Within PBEsol on rescaled r2SCAN geometries, C bound to the Ti vacancy in RuTi (Pm-3m) (C adjacent to 4 Ru and 1 Ti, including the cost of creating the vacancy, CH4 as C source with H2 as by-product, elemental reservoir for the removed Ti) (remark: not checked against measurements) is found to have a solution energy E_sol excluding zero-point energy of 5.93 eV and an energy of solution corrected for zero-point vibrations using r2SCAN frequencies of 5.36 eV. an extra W atom in phosphosilicate glass with one P to eight Si (charge +2, Fermi level at mid-gap, mean over cells' lowest sites) was studied in PBEsol on r2SCAN geometries (remark: not checked against measurements; the glass is a bond-switching model), where its solution energy relative to bulk W equals 5.63 eV and its solution energy relative to a free W atom equals -3.51 eV.